Task: estimate the PBEsol result for a 2D slab of CuI2O2Sr2.
Answer: electron work function 6.30 eV